Q: What does strained cells' stresses (r2SCAN+rVV10) give for YSc2Au3Sb4 [I-42d] (temperature: 600, bands: hse06, carriers: holes, doping: 19)?
A: The P-wave modulus M as provided to AMSET is 144 GPa.